First-principles data

crystal & symmetry & functional & result \\
\hline
La$_{2}$MgNi$_{3}$Ge$_{4}$ & P-4m2 & r2SCAN meta-GGA & Ni–Ge nearest-neighbor distance 2.41 Å; Mg–Ge nearest-neighbor distance 2.60 Å; La–Ge nearest-neighbor distance 3.20 Å \\
BeSe & P4/nmm & r2SCAN+rVV10 & Be–Se nearest-neighbor distance 2.25 Å \\